Computed values

According to PBEsol+D3(BJ), TlGaSeTe (space group P3m1) (remark: doubtful: it includes the strain energy of another functional's geometry) has a formation energy per atom of -0.16 eV/atom. At the PBE level, Pb2TiNbO6 (space group P4/mmm) (remark: doubtful: it includes the strain energy of another functional's geometry) shows a formation energy per atom of -2.13 eV/atom.